[r²SCAN] NiSi in Pnma, interstitial B, most stable site, B next to 4 Si and 6 Ni, B taken from B2H6 with release of H2 (remark: not checked against measurements): solution energy (without zero-point energy) = 2.27 eV, solution energy (with zero-point energy) = 1.91 eV
[a mean-field microkinetic model on RPBE//rev-vdW-DF2 (worse than guessing on published processes)] thermal atomic layer deposition of Ir on Ir(111) from Ir(acac)(CO)2 and H2, with the metal precursor dosed first, doses: 10 Pa for 2 s then 100 Pa for 10 s, with 5 s purges, acac: acetylacetonate (remark: this model missed its lab check; the model has no sink for the precursor's carbon, so any that stays limits growth; no growth of Ir; that may be false, as this functional puts deposition too far uphill): net Ir growth per cycle (100 °C) = 0.00 atoms/nm²
[r2SCAN with semicore states] amorphous In-Ga-Zn oxide (In:Ga:Zn = 1:1:4), Zn atom (bonded to 4 O at 1.96 to 2.03 Å), defect-free, quenched sample 3 (remark: such values missed their lab check; a learned potential made the glass): quadrupole coupling C_Q of ⁶⁷Zn = 18.9 MHz
[r²SCAN] one added water molecule (whole or as two hydroxyls) in amorphous In-Ga oxide (In:Ga = 1:5), charge 0, as two hydroxyls, with O bonded to Ga at 1.88 Å, Ga at 1.90 Å, and O bonded to Ga at 1.96 Å, Ga at 2.10 Å (remark: a learned potential made the glass): highest harmonic wavenumber of the defect's atoms, with the host held = 3575 cm-1, mean Bader charge of that O = -1.30 e
[HSE06] α-quartz SiO2, Na interstitial: distance from the Na atom to its nearest neighbour, O (charge +1) = 2.18 Å, distance from the Na atom to its nearest neighbour, O (charge 0) = 2.15 Å
[r²SCAN] Ta interstitial in a-MoN, relaxed from the largest voids, mean over sites (remark: not checked against measurements; a learned potential made the glass): solution energy (against bulk Ta) = -1.39 eV
[RPBE] atomic H adsorbed on bare tetragonal W2N(001), of the β-Mo2N type, coverage 0.68 per nm² (remark: the same calculation in r2SCAN+rVV10 missed its lab check; the surface is metastable, as it has a lower form): adsorption energy (negative if bound) = -2.83 eV, adsorption energy (against half a free H2 molecule) = -0.54 eV
[scalar-relativistic r2SCAN] isolated Si⁰–Ga⁰ atom pair, lowest electronic state found, classical scattering by the repulsive part of the potential, Si striking Ga at rest, by laboratory energy (remark: not checked against measurements): nuclear stopping cross section (at 140 eV) = 176 eV Å², nuclear stopping cross section (at 421 eV) = 310 eV Å², nuclear stopping cross section (at 1403 eV) = 528 eV Å², nuclear stopping cross section (at 4208 eV) = 734 eV Å²